{"formula": "lone iridium adatom at a B step on Ir(111) whose edge has antimony in every second site", "xc": "transition-state theory on PBEsol with r2SCAN+rVV10's prefactor", "remark": "the same calculation in r2SCAN+rVV10 missed its lab check on barriers; the adatom is metastable, as it's lower once it enters or rearranges the surface; the added element's arrangement is assumed", "rate per path of descending the step by a hop (25 °C) [s⁻¹]": 1.7e-07, "rate per path of descending the step by a hop (100 °C) [s⁻¹]": 0.0011, "rate per path of descending the step by a hop (250 °C) [s⁻¹]": 25, "rate per path of descending the step by a hop (400 °C) [s⁻¹]": 6300}
{"formula": "the gas-phase dissociative ionization e⁻ + SiH3(dmp) → SiH3⁺ + dmp + 2 e⁻", "case": "dmp: 3-dimethylaminopropyl", "xc": "CCSD(T)//ωB97X-D3(BJ)", "remark": "not checked against measurements", "thermochemical threshold energy at 0 K [eV]": 11.75}